DFT results

PBEsol gives a (10-10)-cut slab of FeCo4Pt intermetallic (about 10 Å thick, with Mn for the outermost Co) a magnetic moment per atom of 2.06 Bohr magnetons per atom.

r2SCAN+rVV10 gives the (100) facet of Ni5Ge (nickel germanide) [C2/m] (11.0 Å film) a magnetic moment per atom of 0.35 Bohr magnetons per atom.

r²SCAN gives the (110) facet of TiFeIrGa intermetallic [F-43m] (10.5 Å film) (remark: doubtful) a magnetic moment per atom of 0.24 Bohr magnetons per atom.

v2-sregTM predicts that the (100) facet of NpRu2Si2 (neptunium ruthenium silicide) [I4/mmm] (4.1 Å film) has a magnetic moment per atom of 0.71 Bohr magnetons per atom.

HSE06 gives the (010) facet of NbCo6Al5 intermetallic [Cmmm] (6.1 Å film) (remark: doubtful) a magnetic moment per atom of 0.47 Bohr magnetons per atom.

PBEsol predicts that a (110)-cut slab of Cs2Rh2NiS4 (cesium rhodium nickel sulfide) (about 8 Å thick (on the ordered crystal's own axes), with Te for the outermost S) (remark: doubtful) has a magnetic moment per atom of 0.01 Bohr magnetons per atom.

LDA gives the (11-20) facet of Cr2AlC (chromium aluminum carbide) [R-3m] (5.6 Å film) a magnetic moment per atom of 0.85 Bohr magnetons per atom.

HSE06 predicts that the (100) surface of Sr2CuCrO3S [P4/nmm] (5.8 Å film) has a magnetic moment per atom of 0.38 Bohr magnetons per atom.